crystal  space group  system  method  remark  result
amorphous InGaZnO4 (cooled at 270 K/ps)  -  O atom (bonded to 1 In and 3 Zn; 3.84 Å from the defect) at interstitial H (charge +1; as a hydroxyl; nearest metals Zn at 2.5 Å, Ga at 2.6 Å, In at 2.6 Å, Zn at 2.9 Å and In at 3.1 Å)  r2SCAN  such values missed their lab check; a learned potential made the glass  quadrupole coupling C_Q of ¹⁷O -1.90 MHz; field-gradient asymmetry η 0.61
alpha-quartz SiO2  P3221  interstitial Si, net spin 0 μB at charge +2 and 1 μB at charge +1, in a metastable form at charge +2  DD-r2SCAN  one vibration describes it poorly; such values missed their lab check  Huang Rhys factor (charge +2, from the geometry of charge +1) 70; effective phonon energy (charge +2, along the +2/+1 configuration coordinate) 34 meV; Huang Rhys factor (charge +1, from the geometry of charge +2) 120; effective phonon energy (charge +1, along the +2/+1 configuration coordinate) 20 meV; emission width at 0 K (hole capture at charge +1) 0.54 eV
B2 RuAl  Pm-3m  Ge substitutional on Ru  PBEsol  not checked against measurements  isotropic principal value of the elastic dipole (positive if it expands the crystal) 4.7 eV
amorphous indium gallium zinc oxide with an atomic ratio of In:Ga:Zn = 1:4:1  -  O atom (of a hydroxyl; neighbours Ga at 1.85 Å (which has 4 O), In at 2.11 Å (5 O); H at 1.020 Å; 1.02 Å from the defect) at interstitial H (charge +1; as a hydroxyl; nearest metals In at 2.4 Å, Ga at 2.5 Å, Ga at 2.6 Å, Ga at 2.8 Å and Ga at 3.0 Å)  r2SCAN  not checked against measurements; a learned potential made the glass; without the cell's charged background, about 0.2 eV higher per unit of positive charge; with the core hole its sign may differ  initial-state O 1s binding-energy shift (relative to its element's mean in the defect-free film) 0.66 eV; initial-state O 1s binding-energy shift (relative to the same atom without the defect) 1.42 eV